Calculations on an O atom (bonded to 2 In, 1 Ga and 1 Zn; 3.25 Å from the defect) at an O vacancy (charge 0; the missing O was bonded to 2 In and 1 Ga; nearest metals Ga at 1.2 Å, In at 1.8 Å, In at 2.6 Å, Ga at 3.3 Å and Zn at 3.6 Å) in low-density a-InGaZnO4 (ρ = 5.53 g/cm³) with r²SCAN (remark: not checked against measurements; a learned potential made the glass; with the core hole its sign may differ) yield an initial-state chemical shift of the O 1s binding energy from its mean in the defect-free film of 0.18 eV and an initial-state ΔBE(O 1s) vs. the same atom without the defect of -0.31 eV.